Calculated properties

crystal  space group  system  method  remark  result  lab value
CuTl5Se8  P-42m  -  PET-MAD-S 1.6 (machine-learned potential)  -  elastic constant C44 21.68 GPa; Poisson's ratio (Hill average) 0.281; longitudinal speed of sound in a polycrystal 2.651 km/s; transverse speed of sound in a polycrystal 1.462 km/s; elastic Debye temperature 157.1 K  -
CoRuSi2  P4/mmm  -  PBE  -  elastic constant C13 145.2 GPa; elastic constant C33 403.5 GPa; elastic constant C44 62.91 GPa; Poisson's ratio (Hill average) 0.349; longitudinal speed of sound in a polycrystal 6.589 km/s; transverse speed of sound in a polycrystal 3.174 km/s  -
WTi3C4  R-3m  +1.6% biaxial strain in the (10-10) plane, other dimensions held  PBEsol  -  mean distance to the nearest neighbour 2.158 Å; shortest distance from W to its first shell of neighbours 2.165 Å; longest distance from W to its first shell of neighbours 2.179 Å  -
MgMoO4  I41/amd  -  PBEsol  -  energy of formation -2.30 eV/atom  MgMoO4 (C2/m): formation enthalpy -1401.2 kJ/mol (298 K)
AgAlTa6  Pm-3  +1.5% biaxial strain in the (001) plane  EAM (force field)  -  energy relative to the unstrained cell 7.909 meV/atom; mean in-plane stress, positive in tension 4.463 GPa  -
As2PbSi  P3m1  -  PBEsol  -  density of states within about 0.2 eV of the Fermi level 0.346 states/eV per atom; mean Fermi velocity 6.439 10⁵ m/s  -
orthorhombic Ca2Si  -  +3.6% shear strain between [100] and [010]  PET-OMAD-S (machine-learned potential)  without LO-TO splitting  top optical phonon 266 cm-1  -
FeSn2W  P21  +2.4% biaxial strain in the (010) plane  SCAN  -  density of states within about 0.2 eV of the Fermi level 0.534 states/eV per atom; spin polarisation near the Fermi level -22.89 %; largest spin moment on one atom 2.665 μB  -